First-principles data

| crystal | symmetry | case | theory | remark | result |
|---|---|---|---|---|---|
| Ba4Zn | I4/mmm, no. 139 | - | HSE06 hybrid DFT | - | volume 53.7 A^3/atom |
| In6N8SiZn | P-42m, no. 111 | - | PET-MAD-S 1.6 (machine-learned potential) | - | lowest ω_opt(Γ) (< 0 if imaginary) 91.33 1/cm; lattice thermal conductivity at room temperature, averaged over x, y and z 33.28 W m⁻¹ K⁻¹; κ_lat ⊥ c at room temperature 33.58 W m⁻¹ K⁻¹; c-axis phonon thermal conductivity κph at room temperature 32.69 W m⁻¹ K⁻¹; average lattice thermal conductivity of the isotopically pure crystal at room temperature 33.76 W m⁻¹ K⁻¹ |
| Cu4InLa | F-43m, no. 216 | (001) in-plane biaxial strain of +2% | vdW-DF3-opt1 | without LO-TO splitting | top zone-centre optical mode 218 1/cm |
| Mg3Zn3S2Te4 | P1 | - | DFT (PBEsol) | doubtful | directionally averaged hole effective mass (harmonic mean) 0.622 mₑ |
| KRbAl2O4 | I-4 | - | DFT-LDA | - | mean high-frequency relative permittivity 2.821; zero-frequency electronic refractive index (directional average) 1.679; double refraction (ne − no) -0.008 |
| Hf2Ti2O | P4/mmm | - | MACE-MPA-0 (machine-learned potential) | - | elastic stiffness coefficient c44 76.37 GPa; Voigt-Reuss-Hill Poisson ratio ν_VRH 0.341; longitudinal wave speed cL in a polycrystal 4.598 km/s; vt (polycrystal) 2.259 km/s; Debye characteristic temperature from elastic data 298.9 K |
| ordered Ge0.25Sn0.75O2 | Pmmm, no. 47 | - | HSE06 hybrid DFT | - | computed band gap 2.72 eV |
| BeS3Zn2 | P3m1, no. 156 | P = 1 GPa | HSE06 hybrid DFT | without LO-TO splitting | top zone-centre optical mode 604 1/cm |
| MgOSr3 | Pm-3m, no. 221 | - | DFT (PBEsol) | - | volume 28.9 A^3/atom |
| AlAs4NSb4 | I-4, no. 82 | fixed Sb4GaNAs4 cell | r²SCAN+rVV10 | - | computed band gap 0.00 eV |
| MgOY3 | Pm-3m, no. 221 | - | r2SCAN meta-GGA | - | electronic DOS in a window of about ±0.4 eV centered on the Fermi energy 0.594 states/eV per atom |
| S3Se5Sn3Ti | P3m1, no. 156 | uniaxial ε_[1-100] = +1.6%, ε⊥ = 0 | rVV10 | doubtful: the cells may differ in a second way, such as a distortion that only some of them made, so their differences needn't come from the stated change | computed band gap 0.26 eV |